First-principles data

rev-vdW-DF2 run on HCN/Cu(111) adsorption system finished: minimum bond length from adsorbed-species nitrogen to surface copper = 1.95 Å, C–H bond distance in the adsorbate = 1.07 Å, C–N bond distance in the adsorbate = 1.16 Å